Calculated properties

Ga6In2Se7S in P3m1, substitutional chlorine impurity at the selenium site (Cl_Se) (site 3 of 7), 1 in 21 by HSE06+D3(BJ) → calculated widest gap near the Fermi level 1.269 eV, calculated gap between filled and empty levels 0.000 eV, largest spin moment on one atom 0.072 μB
Ge2N2O in Cm by LAK → calculated widest gap near the Fermi level 3.690 eV, calculated gap between filled and empty levels 3.690 eV